DFT results

Q: What does HSE06 give for TaO(AsO4) (Pnma)?
A: The calculated minimum direct energy gap is 4.76 eV, the calculated fundamental gap including spin–orbit effects is 4.70 eV and the calculated smallest direct gap including spin–orbit coupling (SOC) is 4.70 eV.

Q: What does r2SCAN give for Sr2FeN2 (C2/m)?
A: The atomic volume is 18.3 Å3/atom.